crystal; system; functional; remark; result
bilayer of BiTeBr (Te-Bi-Br from the bottom) with its upper layer shifted 5/6 of the cell's long diagonal from AbC CbA stacking; sites lettered from the bottom, anions in capitals, AbC AcB is at 1/3; r2SCAN+rVV10; not checked against measurements; "relative stacking energy (AbC AcB set to zero) 53.33 meV per unit cell; vertical separation between the closest atomic planes of neighboring layers 3.639 Å; ΔV (top vacuum − bottom vacuum) -1574.5 mV"
SnSSe/HfSe₂ stack with the upper layer slid 1/6 of the long diagonal away from AbC CbA stacking, SnSSe uppermost in S-Sn-Se order from the bottom; heterostructure strained to a common lattice, labels start at the bottom plane, capital letters mark anions, AbC AcB stacking sits at 1/3; r2SCAN+rVV10; not checked against measurements; "relative stacking energy (AbC AcB set to zero) 49.82 meV per unit cell; vertical separation between the closest atomic planes of neighboring layers 3.464 Å; ΔV (top vacuum − bottom vacuum) 337.1 mV"
an antiparallel bilayer of CdI2-type PbBr2 midway between AbC AcB and AbC BaC stacking; sites lettered from the bottom, anions in capitals; optB86b-vdW; "not checked against measurements; sensitive to the choice of valence shells"; "relative stacking energy (AbC AcB set to zero) 21.10 meV per unit cell; vertical separation between the closest atomic planes of neighboring layers 3.125 Å"
AbC CbA-stacked PtSSe/HfS₂ heterobilayer with PtSSe on top, ordered Se-Pt-S from the bottom; stacking written from the bottom layer up, anion sites capitalized, lattice mismatch fully accommodated by strain; r2SCAN+rVV10; not checked against measurements; "relative stacking energy (AbC AcB set to zero) 73.93 meV per unit cell; vertical separation between the closest atomic planes of neighboring layers 3.701 Å; ΔV (top vacuum − bottom vacuum) -604.5 mV"
AbC CbA-stacked PtSSe/SnS₂ heterobilayer with PtSSe on top, ordered S-Pt-Se from the bottom; stacking written from the bottom layer up, anion sites capitalized, lattice mismatch fully accommodated by strain; optB86b-vdW; "not checked against measurements; sensitive to the choice of valence shells"; "relative stacking energy (AbC AcB set to zero) 84.47 meV per unit cell; vertical separation between the closest atomic planes of neighboring layers 3.583 Å"
HfSSe/HfS₂ stack with the upper layer slid 1/6 of the long diagonal away from AbC CbA stacking, HfSSe uppermost in Se-Hf-S order from the bottom; heterostructure strained to a common lattice, labels start at the bottom plane, capital letters mark anions, AbC AcB stacking sits at 1/3; r2SCAN+rVV10; not checked against measurements; "relative stacking energy (AbC AcB set to zero) 39.20 meV per unit cell; vertical separation between the closest atomic planes of neighboring layers 3.438 Å; ΔV (top vacuum − bottom vacuum) 59.1 mV"
ZrSSe-on-ZrSe₂ bilayer with the ZrSSe layer ordered S-Zr-Se upward, in the intermediate stacking midway between AbC AcB and AbC BaC; stacking written from the bottom layer up, anion sites capitalized, lattice mismatch fully accommodated by strain; DFT-LDA; "not checked against measurements; rough, as the gap is nearly or fully closed"; "relative stacking energy (AbC AcB set to zero) 10.48 meV per unit cell; vertical separation between the closest atomic planes of neighboring layers 2.976 Å; ΔV (top vacuum − bottom vacuum) -75.8 mV"
two-layer CdBr₂ in antiparallel alignment with one layer translated half the way from AbC AcB to AbC BaC stacking; sites labeled bottom to top, uppercase for anions and lowercase for cations; optB86b-vdW; "not checked against measurements; sensitive to the choice of valence shells"; "relative stacking energy (AbC AcB set to zero) 14.13 meV per unit cell; vertical separation between the closest atomic planes of neighboring layers 3.258 Å"